Boltzmann equation in r2SCAN, with Hg's mass set to 112.4 run on Cu2HgGeTe2S2 [C2], temperature: 300, mass of: Hg, mass: 112.4 (remark: without scattering by electrons) finished: phonon thermal conductivity along the b axis at room temperature from r²SCAN Boltzmann transport calculations with the mass of one atomic species modified = 2.09 W m⁻¹ K⁻¹, c-axis lattice thermal conductivity at room temperature from the Boltzmann transport equation in r2SCAN with the atomic mass of one element altered = 2.22 W m⁻¹ K⁻¹
Boltzmann equation in r2SCAN+rVV10, with Hg's mass set to 65.4 run on stannite-type HgCu₂GeTe₄, temperature: 300, mass of: Hg, mass: 65.4 (remark: without scattering by electrons) finished: phonon thermal conductivity along the b axis at room temperature from r²SCAN Boltzmann transport calculations with the mass of one atomic species modified = 4.79 W m⁻¹ K⁻¹, c-axis lattice thermal conductivity at room temperature from the Boltzmann transport equation in r2SCAN with the atomic mass of one element altered = 3.64 W m⁻¹ K⁻¹
Boltzmann equation in r2SCAN, with Ge's mass set to 118.7 run on Cu6ZnFe2Ge3S12 [I-4], temperature: 300, mass of: Ge, mass: 118.7 (remark: without scattering by spins) finished: phonon thermal conductivity along the b axis at room temperature from r²SCAN Boltzmann transport calculations with the mass of one atomic species modified = 8.16 W m⁻¹ K⁻¹, c-axis lattice thermal conductivity at room temperature from the Boltzmann transport equation in r2SCAN with the atomic mass of one element altered = 7.57 W m⁻¹ K⁻¹
Boltzmann equation in r2SCAN+rVV10, with Bi's mass set to 121.8 run on BiGa₂As [No. 122], temperature: 300, mass of: Bi, mass: 121.8 (remark: without scattering by electrons) finished: phonon thermal conductivity along the b axis at room temperature from r²SCAN Boltzmann transport calculations with the mass of one atomic species modified = 14.41 W m⁻¹ K⁻¹, c-axis lattice thermal conductivity at room temperature from the Boltzmann transport equation in r2SCAN with the atomic mass of one element altered = 13.22 W m⁻¹ K⁻¹
Boltzmann equation in r2SCAN, with Ga's mass set to 114.8 run on AlGaTi₄N₂ [No. 187], temperature: 300, mass of: Ga, mass: 114.8 (remark: without scattering by electrons; metallic, and in good metals electrons carry most of the heat; the lattice part leaves out scattering by electrons, so may be too high) finished: phonon thermal conductivity along the b axis at room temperature from r²SCAN Boltzmann transport calculations with the mass of one atomic species modified = 22.67 W m⁻¹ K⁻¹, c-axis lattice thermal conductivity at room temperature from the Boltzmann transport equation in r2SCAN with the atomic mass of one element altered = 7.37 W m⁻¹ K⁻¹
Boltzmann equation in r2SCAN, with S's mass set to 79 run on CuMnGaS3 [Cm], temperature: 300, mass of: S, mass: 79.0 (remark: without scattering by spins) finished: phonon thermal conductivity along the b axis at room temperature from r²SCAN Boltzmann transport calculations with the mass of one atomic species modified = 7.41 W m⁻¹ K⁻¹, c-axis lattice thermal conductivity at room temperature from the Boltzmann transport equation in r2SCAN with the atomic mass of one element altered = 6.15 W m⁻¹ K⁻¹
Boltzmann equation in r2SCAN, with Ag's mass set to 197 run on AgGdTe₂ [No. 113], temperature: 300, mass of: Ag, mass: 197.0 (remark: without scattering by spins) finished: phonon thermal conductivity along the b axis at room temperature from r²SCAN Boltzmann transport calculations with the mass of one atomic species modified = 0.78 W m⁻¹ K⁻¹, c-axis lattice thermal conductivity at room temperature from the Boltzmann transport equation in r2SCAN with the atomic mass of one element altered = 0.72 W m⁻¹ K⁻¹
Boltzmann equation in r2SCAN, with La's mass set to 87.6 run on Ga₂Sc₂La₂O [No. 139], temperature: 300, mass of: La, mass: 87.6 (remark: without scattering by electrons; metallic, and in good metals electrons carry most of the heat; the lattice part leaves out scattering by electrons, so may be too high) finished: phonon thermal conductivity along the b axis at room temperature from r²SCAN Boltzmann transport calculations with the mass of one atomic species modified = 10.58 W m⁻¹ K⁻¹, c-axis lattice thermal conductivity at room temperature from the Boltzmann transport equation in r2SCAN with the atomic mass of one element altered = 2.96 W m⁻¹ K⁻¹
Boltzmann equation in r2SCAN+rVV10, with Sb's mass set to 74.9 run on InZnSbSe [No. 160], temperature: 300, mass of: Sb, mass: 74.9 (remark: without scattering by electrons) finished: phonon thermal conductivity along the b axis at room temperature from r²SCAN Boltzmann transport calculations with the mass of one atomic species modified = 3.69 W m⁻¹ K⁻¹, c-axis lattice thermal conductivity at room temperature from the Boltzmann transport equation in r2SCAN with the atomic mass of one element altered = 3.87 W m⁻¹ K⁻¹
Boltzmann equation in r2SCAN+rVV10, with I's mass set to 35.5 run on CrSI [Pmmn], temperature: 300, mass of: I, mass: 35.5 (remark: without scattering by spins) finished: phonon thermal conductivity along the b axis at room temperature from r²SCAN Boltzmann transport calculations with the mass of one atomic species modified = 14.44 W m⁻¹ K⁻¹, c-axis lattice thermal conductivity at room temperature from the Boltzmann transport equation in r2SCAN with the atomic mass of one element altered = 1.46 W m⁻¹ K⁻¹
Boltzmann equation in r2SCAN, with Sb's mass set to 67.7 run on SrSb [No. 189], temperature: 300, mass of: Sb, mass: 67.7 (remark: without scattering by electrons) finished: phonon thermal conductivity along the b axis at room temperature from r²SCAN Boltzmann transport calculations with the mass of one atomic species modified = 3.14 W m⁻¹ K⁻¹, c-axis lattice thermal conductivity at room temperature from the Boltzmann transport equation in r2SCAN with the atomic mass of one element altered = 3.72 W m⁻¹ K⁻¹
Boltzmann equation in r2SCAN, with In's mass set to 12 run on In2Zr3Te6 [C2/m], temperature: 300, mass of: In, mass: 12.0 (remark: without scattering by electrons; metallic, and in good metals electrons carry most of the heat; the lattice part leaves out scattering by electrons, so may be too high) finished: phonon thermal conductivity along the b axis at room temperature from r²SCAN Boltzmann transport calculations with the mass of one atomic species modified = 1.11 W m⁻¹ K⁻¹, c-axis lattice thermal conductivity at room temperature from the Boltzmann transport equation in r2SCAN with the atomic mass of one element altered = 0.57 W m⁻¹ K⁻¹
Boltzmann equation in r2SCAN, with Tb's mass set to 138.9 run on Tb2C2Te [C2/c], temperature: 300, grain: 20, mass of: Tb, mass: 138.9 (remark: without scattering by electrons; metallic, and in good metals electrons carry most of the heat; the lattice part leaves out scattering by electrons, so may be too high) finished: phonon thermal conductivity along the b axis at room temperature from r²SCAN Boltzmann transport calculations with the mass of one atomic species modified = 1.98 W m⁻¹ K⁻¹, c-axis lattice thermal conductivity at room temperature from the Boltzmann transport equation in r2SCAN with the atomic mass of one element altered = 2.38 W m⁻¹ K⁻¹, κ_l,avg (T = 300 K, grain size 20 nm, BTE/r2SCAN, mass of one species altered) = 1.49 W m⁻¹ K⁻¹
Boltzmann equation in r2SCAN, with Cr's mass set to 27 run on YCrO3 [Pnma], temperature: 300, mass of: Cr, mass: 27.0 (remark: without scattering by spins) finished: phonon thermal conductivity along the b axis at room temperature from r²SCAN Boltzmann transport calculations with the mass of one atomic species modified = 10.11 W m⁻¹ K⁻¹, c-axis lattice thermal conductivity at room temperature from the Boltzmann transport equation in r2SCAN with the atomic mass of one element altered = 9.91 W m⁻¹ K⁻¹
Boltzmann equation in r2SCAN, with Yb's mass set to 40 run on YbMg2Bi2 [P-3m1], temperature: 300, mass of: Yb, mass: 40.0 (remark: without scattering by electrons) finished: phonon thermal conductivity along the b axis at room temperature from r²SCAN Boltzmann transport calculations with the mass of one atomic species modified = 4.78 W m⁻¹ K⁻¹, c-axis lattice thermal conductivity at room temperature from the Boltzmann transport equation in r2SCAN with the atomic mass of one element altered = 5.25 W m⁻¹ K⁻¹
Boltzmann equation in r2SCAN, with Li's mass set to 65 run on LiCrGeO4 [Imma], temperature: 300, mass of: Li, mass: 65.0 (remark: without scattering by spins) finished: phonon thermal conductivity along the b axis at room temperature from r²SCAN Boltzmann transport calculations with the mass of one atomic species modified = 16.38 W m⁻¹ K⁻¹, c-axis lattice thermal conductivity at room temperature from the Boltzmann transport equation in r2SCAN with the atomic mass of one element altered = 17.56 W m⁻¹ K⁻¹